When KLiTe (P-6m2) (carriers: holes) is calculated with a thermal average over PBEsol's bands (fitted to HSE06's, with spin-orbit coupling), the hole transport effective mass m*_σ from HSE06 bands is 0.724 m_0.
We ran a thermal average over PBEsol's bands (fitted to HSE06's, with spin-orbit coupling) on zinc-blende BeSe (carriers: holes) and found that its hole transport effective mass m*_σ from HSE06 bands is 0.567 m_0.
We ran a thermal average over PBEsol's bands (fitted to HSE06's, with spin-orbit coupling) on BeICl (Cmmm) (carriers: holes) and found that its hole transport effective mass m*_σ from HSE06 bands is 1.455 m_0.
We ran a thermal average over PBEsol's bands (fitted to HSE06's) on inverse perovskite LiSrH3 (Pm-3m) (carriers: holes) and found that its hole transport effective mass m*_σ from HSE06 bands is 0.356 m_0.